Simulation summary

formula; symmetry; system; method; result
La3Mg2Au3Sn; Amm2; (001) surface, ending in Sn over 2 La; DFT (r2SCAN); work function 2.83 eV
AgInTeSe; Cc; In-site Sn (Sn_In); r2SCAN+rVV10 with HSE06 band edges; "unpaired electrons (charge +1) 0.00; unpaired electrons (charge 0) 1"
Cu3Au-type ScPt3 (110); -; terminated by half a plane of Pt, with ScPt beneath; DFT (r2SCAN); surface energy 2.15 J/m²
CdSO4; Cmcm; (110) surface, ending in half a plane of Cd over O; DFT (r2SCAN); "filled surface states above valence top 0.21 eV; tensile surface stress averaged over directions -0.7 N/m"